DFT results

formula; functional; remark; result
Mg2V2O7(001) on a GaSb(110) substrate; r2SCAN+rVV10; -; "work of separation 0.323 J m-2; shortest interatomic distance across the interface 1.95 Å; interfacial dipole -0.158 eV"
Al(100) on a MgMoO4(110) substrate; r2SCAN+rVV10; this method failed a lab check: work of separation; work of separation 0.433 J m-2
Nb(110) on a SiSe2(010) substrate; r2SCAN+rVV10; this method failed a lab check: work of separation; work of separation 2.58 J m-2
hexagonal YSi2(11-20) on a Cu2ZnSiS4(010) substrate; r2SCAN+rVV10; this method failed a lab check: work of separation; work of separation 0.743 J m-2